DFT results

| crystal | space group | case | method | remark | result | measured |
|---|---|---|---|---|---|---|
| RbNbAsO5Cl | P4/nmm | Mo substituting for Nb, 1 in 4 | DFT-r2SCAN | - | computed gap between the highest occupied and lowest unoccupied levels 1.408 eV | - |
| stannite ZnCu2SiTe4 | - | - | DFT (LDA) | - | computed gap between the highest occupied and lowest unoccupied levels 0.151 eV; computed max. energy gap near E_F 0.245 eV | band gap 1.47 eV (stannite, 300 K, direct) |
| SiCl2 | Pnma | Bi substituting for Si, 1 in 8 | r2SCAN+D3(BJ) | - | computed gap between the highest occupied and lowest unoccupied levels 0.000 eV | - |
| TiZrBa2O6 | No. 225 | vanadium-for-Ti substitution, 1 in every 4 substituted | DFT-HSE06 | - | computed gap between the highest occupied and lowest unoccupied levels 2.066 eV; cell spin magnetic moment 1 μB; maximum site-projected spin moment 0.976 μB | - |
| GaIn3As3Sb | No. 25 | - | BLYP | - | computed gap between the highest occupied and lowest unoccupied levels 0.000 eV | - |
| InSb | No. 156 | Bi-for-Sb substitution, 1 in every 18 substituted | DFT-r2SCAN | - | computed gap between the highest occupied and lowest unoccupied levels 0.000 eV | - |
| chalcopyrite AlAgSe2 | - | Co-for-Al substitution, 6.25% Co substitution | DFT-HSE06 | - | computed gap between the highest occupied and lowest unoccupied levels 1.396 eV; cell spin magnetic moment 4 μB; maximum site-projected spin moment 2.722 μB | - |
| BaSrSi | Pnma | Y substituting for Ba, 1 in 8 | BEEF-vdW | - | computed gap between the highest occupied and lowest unoccupied levels 0.000 eV | - |
| CoAuNa2O4 | No. 38 | F-for-O substitution (5-fold site), 1 in every 16 substituted | DFT-PBEsol | not the ground state | computed gap between the highest occupied and lowest unoccupied levels 0.080 eV | - |
| Al2Mg2Se3Te2 | No. 164 | neutral Al antisite on the Mg site, simulation box of 36 atoms | PBE0 | - | computed gap between the highest occupied and lowest unoccupied levels 0.000 eV | - |
| Si13C | Imm2 | P substituting for Si (site 3 of 7), 7.69% P | DFT-PBEsol | - | computed gap between the highest occupied and lowest unoccupied levels 0.000 eV | - |
| 4H-Ge | - | Cu on a lattice site (site 2 of 2), 1 in every 32 substituted | DFT-HSE06 | doubtful: the cell isn't fully relaxed | computed gap between the highest occupied and lowest unoccupied levels 0.000 eV | - |
| SnGe5 | No. 186 | Al-for-Ge substitution (site 3 of 5), 1 in every 40 substituted | DFT-HSE06 | - | computed gap between the highest occupied and lowest unoccupied levels 0.000 eV | - |
| Bi2Sr3 | No. 167 | neutral interstitial H, simulation box of 30 atoms | DFT-HSE06 | - | computed gap between the highest occupied and lowest unoccupied levels 0.506 eV; cell spin magnetic moment 1 μB; maximum site-projected spin moment 0.321 μB | - |
| SrCsSbBr6 | No. 149 | neutral Sb antisite on the Br site, simulation box of 27 atoms | vdW-DF-cx | - | computed gap between the highest occupied and lowest unoccupied levels 1.087 eV | - |
| HgCuF5 | No. 2 | Br-for-F substitution (next to 2 Cu), 1 in every 20 substituted | DFT-HSE06 | - | computed gap between the highest occupied and lowest unoccupied levels 1.981 eV; cell spin magnetic moment 0.000 μB; maximum site-projected spin moment 1.277 μB | - |